DFT results

orthorhombic WMoS6 (#38), +3% equibiaxial strain in (001)
functional: rVV10
DOS near EF (about ±0.2 eV): 0.281 states/eV per atom
ΔE vs. the undeformed cell: 9.200 meV/atom
average of the two in-plane principal stresses (tension taken as positive): 1.851 GPa